First-principles data

Compound	Symmetry	Functional	Density of states N(E) averaged over approximately E_F ± 0.2 eV [states/eV per atom]
CoPtSi	P63/mmc, #194	PBEsol	0.582